{"formula": "C12H13NO", "sg": "P2_1, #4", "xc": "r²SCAN+rVV10", "bulk over shear modulus": 2.15, "longitudinal sound speed [km/s]": 3.87, "transverse sound speed [km/s]": 2.07, "mean sound speed [km/s]": 2.31, "Debye temperature [K]": 336, "minimum lattice thermal conductivity [W/(m K)]": 1.1}
{"formula": "La6AlSn", "sg": "P4/mmm, #123", "xc": "r2SCAN meta-GGA", "remark": "metallic, and in good metals electrons carry most of the heat", "bulk over shear modulus": 1.72, "longitudinal sound speed [km/s]": 3.36, "transverse sound speed [km/s]": 1.92, "mean sound speed [km/s]": 2.14, "Debye temperature [K]": 201, "minimum lattice thermal conductivity [W/(m K)]": 0.40}
{"formula": "HgC12N6H8Cl2", "sg": "P-1, #2", "xc": "r²SCAN+rVV10", "bulk over shear modulus": 2.63, "longitudinal sound speed [km/s]": 2.90, "transverse sound speed [km/s]": 1.46, "mean sound speed [km/s]": 1.64, "Debye temperature [K]": 216, "minimum lattice thermal conductivity [W/(m K)]": 0.64}
{"formula": "Sc3Pd4Al", "sg": "I4/mmm, #139", "xc": "r2SCAN meta-GGA", "remark": "metallic, and in good metals electrons carry most of the heat", "bulk over shear modulus": 3.70, "longitudinal sound speed [km/s]": 4.95, "transverse sound speed [km/s]": 2.21, "mean sound speed [km/s]": 2.49, "Debye temperature [K]": 289, "minimum lattice thermal conductivity [W/(m K)]": 0.79}
{"formula": "La2GaAl2", "sg": "C2/m, #12", "xc": "r2SCAN meta-GGA", "remark": "metallic, and in good metals electrons carry most of the heat", "bulk over shear modulus": 1.64, "longitudinal sound speed [km/s]": 4.19, "transverse sound speed [km/s]": 2.43, "mean sound speed [km/s]": 2.70, "Debye temperature [K]": 270, "minimum lattice thermal conductivity [W/(m K)]": 0.57}
{"formula": "AgHg2InTe4", "sg": "I-42m, #121", "xc": "r²SCAN+rVV10", "bulk over shear modulus": 3.28, "longitudinal sound speed [km/s]": 2.99, "transverse sound speed [km/s]": 1.39, "mean sound speed [km/s]": 1.57, "Debye temperature [K]": 144, "minimum lattice thermal conductivity [W/(m K)]": 0.31}
{"formula": "IrZnGe2", "sg": "Cmcm, #63", "xc": "r2SCAN meta-GGA", "remark": "metallic, and in good metals electrons carry most of the heat", "bulk over shear modulus": 2.44, "longitudinal sound speed [km/s]": 4.60, "transverse sound speed [km/s]": 2.37, "mean sound speed [km/s]": 2.65, "Debye temperature [K]": 313, "minimum lattice thermal conductivity [W/(m K)]": 0.82}
{"formula": "Co3Ni", "sg": "C2/m", "xc": "r2SCAN meta-GGA", "remark": "metallic, and in good metals electrons carry most of the heat", "bulk over shear modulus": 2.83, "longitudinal sound speed [km/s]": 5.92, "transverse sound speed [km/s]": 2.90, "mean sound speed [km/s]": 3.26, "Debye temperature [K]": 440, "minimum lattice thermal conductivity [W/(m K)]": 1.3}
{"formula": "La3AgSiTe7", "sg": "P63", "xc": "r²SCAN+rVV10", "bulk over shear modulus": 1.91, "longitudinal sound speed [km/s]": 3.53, "transverse sound speed [km/s]": 1.96, "mean sound speed [km/s]": 2.19, "Debye temperature [K]": 206, "minimum lattice thermal conductivity [W/(m K)]": 0.42}
{"formula": "BaAgAl2Sn", "sg": "I4mm, #107", "xc": "r2SCAN meta-GGA", "remark": "metallic, and in good metals electrons carry most of the heat", "bulk over shear modulus": 1.76, "longitudinal sound speed [km/s]": 4.11, "transverse sound speed [km/s]": 2.34, "mean sound speed [km/s]": 2.60, "Debye temperature [K]": 264, "minimum lattice thermal conductivity [W/(m K)]": 0.57}
{"formula": "FeRh4Zn2Ga", "sg": "P4/mmm, #123", "xc": "r2SCAN meta-GGA", "remark": "metallic, and in good metals electrons carry most of the heat", "bulk over shear modulus": 2.22, "longitudinal sound speed [km/s]": 5.65, "transverse sound speed [km/s]": 3.00, "mean sound speed [km/s]": 3.35, "Debye temperature [K]": 421, "minimum lattice thermal conductivity [W/(m K)]": 1.2}
{"formula": "C12H14N2NiO4", "sg": "C2/c, #15", "xc": "r²SCAN+rVV10", "bulk over shear modulus": 3.87, "longitudinal sound speed [km/s]": 5.50, "transverse sound speed [km/s]": 2.41, "mean sound speed [km/s]": 2.72, "Debye temperature [K]": 385, "minimum lattice thermal conductivity [W/(m K)]": 1.3}
{"formula": "SrAgZn2", "sg": "R3m, #160", "xc": "r2SCAN meta-GGA", "remark": "metallic, and in good metals electrons carry most of the heat", "bulk over shear modulus": 2.37, "longitudinal sound speed [km/s]": 3.52, "transverse sound speed [km/s]": 1.83, "mean sound speed [km/s]": 2.04, "Debye temperature [K]": 212, "minimum lattice thermal conductivity [W/(m K)]": 0.49}
{"formula": "LiMoP2O7", "sg": "P21", "xc": "r²SCAN+U", "bulk over shear modulus": 1.61, "longitudinal sound speed [km/s]": 6.09, "transverse sound speed [km/s]": 3.55, "mean sound speed [km/s]": 3.93, "Debye temperature [K]": 503, "minimum lattice thermal conductivity [W/(m K)]": 1.4}
{"formula": "Mn4InGeC2", "sg": "P-6m2", "xc": "r2SCAN meta-GGA", "remark": "metallic, and in good metals electrons carry most of the heat", "bulk over shear modulus": 1.52, "longitudinal sound speed [km/s]": 5.93, "transverse sound speed [km/s]": 3.51, "mean sound speed [km/s]": 3.89, "Debye temperature [K]": 504, "minimum lattice thermal conductivity [W/(m K)]": 1.4}
{"formula": "Y6RhAl2", "sg": "P-62m, #189", "xc": "r2SCAN meta-GGA", "remark": "metallic, and in good metals electrons carry most of the heat", "bulk over shear modulus": 2.24, "longitudinal sound speed [km/s]": 4.40, "transverse sound speed [km/s]": 2.33, "mean sound speed [km/s]": 2.60, "Debye temperature [K]": 259, "minimum lattice thermal conductivity [W/(m K)]": 0.56}
{"formula": "CuFeAlO4", "sg": "P21", "xc": "r²SCAN+U", "bulk over shear modulus": 3.72, "longitudinal sound speed [km/s]": 7.34, "transverse sound speed [km/s]": 3.27, "mean sound speed [km/s]": 3.69, "Debye temperature [K]": 511, "minimum lattice thermal conductivity [W/(m K)]": 1.7}
{"formula": "VCrC", "sg": "Fdd2, #43", "xc": "r2SCAN meta-GGA", "remark": "metallic, and in good metals electrons carry most of the heat", "bulk over shear modulus": 1.37, "longitudinal sound speed [km/s]": 7.74, "transverse sound speed [km/s]": 4.71, "mean sound speed [km/s]": 5.20, "Debye temperature [K]": 710, "minimum lattice thermal conductivity [W/(m K)]": 2.0}
{"formula": "Ni21In2P6", "sg": "Fm-3m, #225", "xc": "r2SCAN meta-GGA", "remark": "metallic, and in good metals electrons carry most of the heat", "bulk over shear modulus": 3.36, "longitudinal sound speed [km/s]": 5.88, "transverse sound speed [km/s]": 2.71, "mean sound speed [km/s]": 3.06, "Debye temperature [K]": 403, "minimum lattice thermal conductivity [W/(m K)]": 1.2}
{"formula": "RhSbSe3", "sg": "Pnma", "xc": "r2SCAN meta-GGA", "bulk over shear modulus": 1.68, "longitudinal sound speed [km/s]": 3.49, "transverse sound speed [km/s]": 2.01, "mean sound speed [km/s]": 2.24, "Debye temperature [K]": 234, "minimum lattice thermal conductivity [W/(m K)]": 0.52}
{"formula": "Sc3VC3", "sg": "Cmcm, #63", "xc": "r2SCAN meta-GGA", "remark": "metallic, and in good metals electrons carry most of the heat", "bulk over shear modulus": 1.71, "longitudinal sound speed [km/s]": 8.09, "transverse sound speed [km/s]": 4.64, "mean sound speed [km/s]": 5.15, "Debye temperature [K]": 640, "minimum lattice thermal conductivity [W/(m K)]": 1.7}
{"formula": "WMo4Rh5", "sg": "P4/mmm", "xc": "r2SCAN meta-GGA", "remark": "metallic, and in good metals electrons carry most of the heat", "bulk over shear modulus": 1.86, "longitudinal sound speed [km/s]": 6.40, "transverse sound speed [km/s]": 3.59, "mean sound speed [km/s]": 3.99, "Debye temperature [K]": 487, "minimum lattice thermal conductivity [W/(m K)]": 1.3}
{"formula": "Mn4Zn5", "sg": "I4/mmm, #139", "xc": "r2SCAN meta-GGA", "remark": "metallic, and in good metals electrons carry most of the heat", "bulk over shear modulus": 1.53, "longitudinal sound speed [km/s]": 4.81, "transverse sound speed [km/s]": 2.84, "mean sound speed [km/s]": 3.15, "Debye temperature [K]": 388, "minimum lattice thermal conductivity [W/(m K)]": 1.0}
{"formula": "SrYSb", "sg": "I4/mmm, #139", "xc": "r²SCAN+rVV10", "remark": "metallic, and in good metals electrons carry most of the heat", "bulk over shear modulus": 1.60, "longitudinal sound speed [km/s]": 3.93, "transverse sound speed [km/s]": 2.30, "mean sound speed [km/s]": 2.55, "Debye temperature [K]": 236, "minimum lattice thermal conductivity [W/(m K)]": 0.46}